Calculated properties

| formula | symmetry | case | theory | trapping energy E_trap [eV] | energy level above the valence band maximum [eV] | distortion energy E_dist [eV] |
|---|---|---|---|---|---|---|
| BaAl4O7 | Pmn21 | small hole polaron | r²SCAN | 1.15 | 2.67 | 1.52 |